formula, system, method, remark, formation energy (charge 0) [eV], formation energy (charge -1) [eV]
In on Hf's site near the interface of amorphous HfO2 on amorphous InGaZnO4, "1.5 Å into the amorphous HfO2 from interface 1, at a site bonded to 6 O, Fermi level at the VBM of amorphous InGaZnO4, against tetragonal In and hcp Hf", HISS, one site in one model; a hybrid's energy for a metal is a doubtful reference; not checked against measurements, 8.30, 9.85